Calculated properties

Ag3 P1 S4 [Pmn2<sub>1</sub>, orthorhombic], (100) plane strained biaxially by +1% by PBEsol → lowest zone-center optical phonon frequency (negative if imaginary) 31.97 1/cm
Ba3 Bi2 Ca3 H3 Sb1 [R32, rhombohedral] by PBEsol → lowest zone-center optical phonon frequency (negative if imaginary) 39.74 1/cm
Ge2 La1 Pt1 Sn1 [I4mm, tetragonal] by PET-OMat-S (machine-learned potential) → lowest zone-center optical phonon frequency (negative if imaginary) 51.03 1/cm
Sr2OS [R-3m], on the lattice of Ba2OS by PBEsol (remark: doubtful: two programs disagree under PBEsol) → lowest zone-center optical phonon frequency (negative if imaginary) -60.71 1/cm